Computed values

formula; space group; theory; result; measured
TlSrTaO4; Cmc21; HSE06 hybrid DFT; calculated band gap 2.65 eV; -
MgSiO3 post-perovskite; Cmcm; r2SCAN0; calculated band gap 8.72 eV; MgSiO3 (enstatite, Pbca): band gap 8.8 eV (300 K, normal-incidence specular reflectance)
MoPO4; Amm2; DFT (PBE); energy of formation -1.85 eV/atom; -
PdAlSn; F-43m; r2SCAN meta-GGA; volume 19.5 Å³/atom; -
LiMnSb; F-43m; r2SCAN+rVV10; "largest atomic moment 4.29 μB; magnetisation 0.00 T; lead of parallel spins over the best other order -130.7 meV per magnetic atom"; -
ZrCu2P2; P-3m1; HSEsol; energy of formation -0.80 eV/atom; -
Rb2Mn5O10; C2/m; r2SCAN meta-GGA; "density 5.06 g/cm³; energy above competing phases 17 meV/atom; cohesive energy 4.76 eV/atom"; -
potassium hexachlorotungstate(IV) (K2WCl6); I4/mmm; r2SCAN+rVV10; net moment 0.00 μB/atom; -